vacuum-separated Hf0.5Zr0.5O2 (011) slab containing 4 cation planes and constructed from the non-centrosymmetric orthorhombic structure (space group Pca2_1), polar axis along c, alternating Hf and Zr planes, 3 H2O adsorbed on each surface and 1 H⁺ transferred from the positive to the negative surface per 37 Å² cell
functional: r2SCAN+rVV10
remark: not checked against measurements
mean Bader charge of H2O bound to no cations (at the polarization's negative face): 0.00 e

isolated GeO2(100) slab of 6 cation planes built from the α-PbO2-like Pbcn phase, indices for (a, b, c) = (4.3, 5.3, 4.8) Å, 3 H2O(ads) per 25 Å² on each side
functional: r2SCAN+rVV10
remark: not checked against measurements; some molecules are loosely bound and turn easily; sensitive to the arrangement of H
mean Bader charge of H2O bound to no cations (at the face with the lower vacuum level): 0.02 e